Simulation summary

r2SCAN run on Zn3RuSc2 (R-3m), (10-11) facet, a half layer of Sc termination above Zn finished: work function φ = 3.79 eV
r2SCAN run on Y5Ge4 (Cmce), Ge/Y site exchange, charge: 0 (remark: ends as another defect, in which an exchanged atom lies far from the site that it was given) finished: swap energy ΔE_swap for two nearby atoms = 4.78 eV
r2SCAN run on Zn3Ni2Sc3 (P-62m), (10-10) facet, a half layer of ScZn termination above Zn finished: averaged surface energy E_surf = 1.54 J m⁻², directionally averaged mean tensile surface stress f = 0.7 N/m
r2SCAN+rVV10 with HSE06 band edges run on CsCuS4 (P212121), P on S's site, site 4a at 0.15 0.36 0.85 finished: donor level (+/0) above Ev = 0.71 eV, donor level (+/0) below Ec = 2.13 eV, acceptor level (0/−) above Ev = 1.53 eV, acceptor level (0/−) below Ec = 1.32 eV
r2SCAN with HSE06 band edges run on ordered Sr0.75Ca0.25O (Cmmm), substitutional Tb impurity at the Ca site (remark: 4f levels left out) finished: donor level (+/0) above Ev = 4.79 eV, donor level (+/0) below Ec = 0.02 eV
r2SCAN run on double perovskite NbScSr2O6 (P21/c), (10-1) facet, O termination above O and O, from the bulk band edges finished: E_vac − E_CBM = 2.93 eV
HSE06 run on Zn2P2Se6 (C2/m) finished: calculated energy band gap of an isolated layer = 2.44 eV
r2SCAN with HSE06 band edges run on Al2Ca3P4 (C2/c), substitutional Si impurity at the Al site, in the growth that favours it most (remark: further charges may be stable) finished: defect formation energy E^f for a mid-gap Fermi level = 0.57 eV